Calculated properties

When CaAlGaB2O7 [R3c] is calculated with SCAN (remark: doubtful: it includes the strain energy of another functional's geometry), the enthalpy of mixing ΔH_mix from the R-3c end members CaAl2B2O7 and CaGa2B2O7 is -0.745 meV per atom.
We ran DFT-HSE06 on Tl4InI5(010) surface [No. 71] (10.3 Å film) and found that its CBM depth below vacuum is 2.70 eV.
When a neutral vacant Pd site in CaY2Pd [No. 123] (32-atom cell, from the pure elements) is calculated with DFT-PBEsol, the ΔE_f is 2.21 eV.
When MgCd2Hg2S5(100) surface [No. 44] (8.2 Å film) is calculated with DFT-HSE06, the ionization energy is 6.36 eV.
When the (101) surface of Mg2Pt [I4/mcm] (18.9 Å film) is calculated with DFT-PBEsol, the surface formation energy is 1.25 J/m^2.
We ran HSE12s+SOC on Ca2MgAsSb(100) surface [No. 36] (4.4 Å film) and found that its theoretical lowest direct band-gap energy E_dir is 0.864 eV.
When C replacing N (site 1 of 6) in Sc4InAlN6 [No. 25] (1 in 24) is calculated with r2SCAN+D3(BJ), the total spin magnetic moment of the cell is 1 μ_B and the highest spin magnetic moment among all atomic sites is 0.425 μ_B.
We ran DFT-HSE06 on MgSc2Co(110) surface [No. 123] (4.4 Å film) (remark: doubtful) and found that its E_vac − E_F is 3.34 eV.
When Zn replacing Sn in Sn6SiO8 [No. 119] (1 in 12) is calculated with DFT-r2SCAN, the unit-cell parameter a is 7.342 Å, the lattice constant c is 10.07 Å, the mean dopant–neighbour distance over the 2 closest atoms is 1.870 Å and the relative variation of the volume per atom is -2.333 %.
When Au replacing Al in AlSb (aluminum antimonide) (1 in 27) is calculated with AM05 (remark: doubtful: the moment doesn't fit the electron count, so bands are partly filled on this k-mesh), the theoretical largest energy gap near the Fermi level is 0.873 eV and the theoretical energy of the lowest unoccupied state relative to the highest occupied state is 0.000 eV. Experiment gives undoped AlSb (zincblende, F-43m) a band gap of 1.63 eV.
We ran HISS on Ta2RuAl3 [P63/mmc] and found that its mean density of states in a window of roughly ±0.4 eV centred on E_F is 0.488 states/eV per atom.
We ran DFT (LDA) on C replacing P (site 1 of 4) in In2PAs [No. 8] (1 in 8) (remark: doubtful: it includes the strain energy of another functional's geometry) and found that its energy of substitution is 3.38 eV.
We ran DFT-PBEsol on neutral antisite Pd on the Fe sublattice (next to 6 Ni, 2 Pd and 4 Pt) in Fe3Pt4PdNi4 [No. 6] (24-atom cell, from the pure elements) and found that its ΔE_f is 0.28 eV.
We ran HISS on YZrN2 [No. 123] and found that its mean density of states in a window of roughly ±0.4 eV centred on E_F is 0.191 states/eV per atom.
When an isolated sheet of ε-indium monoselenide (3 layers) is calculated with rev-vdW-DF2, the ionization energy is 5.67 eV.
When As replacing Ge in Sc2Rh5B2Ge [No. 127] (1 in 4) is calculated with DFT-r2SCAN, the mean density of states in a window of roughly ±0.4 eV centred on E_F is 0.255 states/eV per atom.
We ran SevenNet-0 (machine-learned potential) on Ba4In2O [I41/amd] (remark: doubtful: it relaxed to a cell whose proportions differ from the given one's by over 8%) and found that its B_0 is 33 GPa.
When ZrS2Br2 [No. 2] is calculated with rVV10, the lowest optical phonon frequency at Γ (imaginary shown as negative) is 66.16 cm⁻¹.
When In4HgTe3 [No. 13] is calculated with BEEF-vdW (remark: doubtful: it includes the strain energy of another functional's geometry), the ΔH_f is -0.19 eV per atom.
We ran DFT-PBEsol on Ir6CoNi [No. 12] and found that its mean density of states in a window of roughly ±0.4 eV centred on E_F is 1.174 states/eV per atom, its spin polarization near the Fermi level is -0.93 % and its highest spin magnetic moment among all atomic sites is 1.044 μ_B.
We ran DFT-HSE06 on Te replacing S in RbTlS2O8 [No. 155] (1 in 8) and found that its theoretical largest energy gap near the Fermi level is 3.647 eV and its theoretical energy of the lowest unoccupied state relative to the highest occupied state is 3.647 eV.
We ran N12 on a film with its surfaces parallel to the (11-20) planes of IrRhNi2Al4 (about 8 Å thick ({110} on the underlying cubic axes)) and found that its mean density of states in a window of roughly ±0.2 eV centred on E_F is 0.440 states/eV per atom.
We ran DFT-HSE06 on Sn2Pb3STe4 [No. 44] and found that its onset of the high-absorption region (α ≥ 10/μm) is 1.314 eV, its reflectance at 589 nm is 61.13 %, its n(589 nm) is 5.481, its k at 589 nm is 3.795, its n(193 nm) is 1.316 and its k at 193 nm is 1.658.
We ran DFT-PBEsol on Br replacing Cl (6-fold site) in Li6FeCl8 [No. 225] (6.25% Br) and found that its spin polarization near the Fermi level is -100 %, its total spin magnetic moment of the cell is 7.999 μ_B and its highest spin magnetic moment among all atomic sites is 3.477 μ_B.
We ran MACE-MPA-0 (machine-learned potential) on Mn2GaGe(110) surface [No. 107] (3.8 Å film) and found that its surface formation energy is 1.33 J/m^2.
We ran DFT (LDA) on Sc2HfTiIr3 [Cm] and found that its mean density of states in a window of roughly ±0.4 eV centred on E_F is 0.475 states/eV per atom.
We ran DFT-r2SCAN on Ti replacing In in Nb3In [No. 223] (1 in 8) and found that its mean density of states in a window of roughly ±0.4 eV centred on E_F is 1.154 states/eV per atom.
We ran DFT-PBEsol on Cd3Hg2S2Te3(11-20) surface [No. 160] (8.8 Å film) and found that its surface formation energy is 0.19 J/m^2.
When 1T-titanium diselenide is calculated with N12, the mean density of states in a window of roughly ±0.4 eV centred on E_F is 0.381 states/eV per atom.
We ran DFT-PBEsol on RbNdO2(11-20) surface [No. 166] (3.6 Å film) and found that its mean nearest-neighbour distance is 2.287 Å, its geometric slab thickness excluding atomic radii is 2.216 Å and its shortest interatomic contact is 2.135 Å.
We ran DFT-HSE06 on RbSbF3Br(010) surface [No. 2] (13.6 Å film) and found that its surface formation energy is 0.10 J/m^2.
We ran DFT (LDA) on BaCaAu2 [No. 225] and found that its ΔH_f is -0.70 eV per atom.